Simulation summary

Task: estimate the vdW-DF-cx result for MnCr3Ga2 intermetallic [Amm2] (remark: doubtful: it includes the strain energy of another functional's geometry).
Answer: energy of mixing from Mn2Ga and Cr2Ga in the I4/mmm structure -12.76 meV/atom